Calculated properties

formula  space group  case  theory  remark  highest optical phonon frequency at Γ [1/cm]
RaSrSe2  R-3m  -  DFT (PBEsol)  without LO-TO splitting  141
K2TeBr4  I4/mmm  at the lattice parameters of K2TeI4  DFT (PBEsol)  without LO-TO splitting  156
Sn3GeSe4  Pm  -  r2SCAN+rVV10  without LO-TO splitting  211
K4H2ClBr  P2/m  under an applied pressure of 2 GPa  DFT (r2SCAN)  without LO-TO splitting  707
CrRh2  Immm  at the lattice parameters of MoRh2  DFT (r2SCAN)  doubtful; without LO-TO splitting  185
TiCrNiAl  F-43m  -1.2% strain applied along the [001] axis  MACE-MPA-0 (machine-learned potential)  without LO-TO splitting  309
Y5Ga  P4/mmm  -  DFT (PBEsol)  without LO-TO splitting  150
Ti2Rh  I4/mmm  under biaxial strain of +0.5% in the (100) plane  hybrid DFT (HSE06)  without LO-TO splitting  367
Ca2CdSeO6  R-3  -  DFT (r2SCAN)  without LO-TO splitting  712
BaMgZrSe4  P4/nbm  +2.4% biaxial strain in the (001) plane, other dimensions held  PET-OMat-S (machine-learned potential)  without LO-TO splitting  319
Sr2MgZnN  P4/mmm  -  DFT (PBEsol)  without LO-TO splitting  551
Li4SrSb2  R-3m  -  PET-MAD-S 1.6 (machine-learned potential)  without LO-TO splitting  381
Ba2Ca2Au4As3P  Cm  under an applied pressure of 3 GPa  PET-MAD-S 1.6 (machine-learned potential)  without LO-TO splitting  262
Na2MgSnSe4  I-4  under an applied pressure of 2 GPa  r2SCAN+D3(BJ)-ATM  without LO-TO splitting  334
Ga3Al2AsSb4  R3m  -2.4% uniaxial strain along [0001], other dimensions held  DFT (PBEsol)  without LO-TO splitting  338
FePtNi10  C2/m  -2.4% strain applied along the [010] axis  SevenNet-0 (machine-learned potential)  without LO-TO splitting  298
BeMgSi2As4  I-42m  -  DFT (PBEsol)  without LO-TO splitting  511
Ti2N  R-3m  -  PET-OMat-S (machine-learned potential)  without LO-TO splitting  608
Sr2CuInO3S  P4/nmm  (001) biaxial strain, ε_∥ = +1.6%, ε_⊥ = 0  SevenNet-0 (machine-learned potential)  without LO-TO splitting  561
CoTe  P63/mmc  at the lattice parameters of CrTe  DFT (r2SCAN)  without LO-TO splitting  121
ScSi2  Cmcm  at the lattice parameters of ScGe2  PET-OMAD-S (machine-learned potential)  without LO-TO splitting  376
BiRhI6  C2  -0.75% strain applied along the [100] axis  HSE06+D3(BJ)  without LO-TO splitting  215
MgB2GeO6  R-3  under biaxial strain of +3% in the (11-20) plane  DFT (r2SCAN)  without LO-TO splitting  1239
Al2B3N5  Imm2  under an applied pressure of 9 GPa  DFT (r2SCAN)  without LO-TO splitting  1093
Cd5SeTe4  I-4m2  -  DFT (PBEsol)  without LO-TO splitting  170
CoGeSTe  Cm  -  DFT (PBEsol)  without LO-TO splitting  371
ZrAgInAl  Pmmm  -  PET-MAD-S 1.6 (machine-learned potential)  without LO-TO splitting  286
Ca4SeTe3  Cmmm  -  DFT (PBEsol)  without LO-TO splitting  240
Co4GaAlSn2  Pmmm  -  hybrid DFT (HSE06)  doubtful; without LO-TO splitting  292
CsCl-type PdAl  -  +2.25% shear, axes [110] and [001]  HSEsol  without LO-TO splitting  253
Cd2Zn3O5  R3m  -  DFT (r2SCAN)  without LO-TO splitting  578
Zn5S2Se2Te  R3m  under biaxial strain of +1.5% in the (10-10) plane  DFT (r2SCAN)  without LO-TO splitting  321